Computed values

formula & symmetry & method & result \\
\hline
LaNi$_{4}$Ag & F$\bar{4}$3m, #216 & DFT (r2SCAN) & calculated density 9.056 g/cm^3; mean nearest-neighbor separation 2.626 Å; lattice parameter a 7.069 Å; Ni-site bond length averaged over the 6 nearest neighbours 2.499 Å \\
F & Cmce, #64 & r2SCANh & calculated E$_{g}$ 5.07 eV \\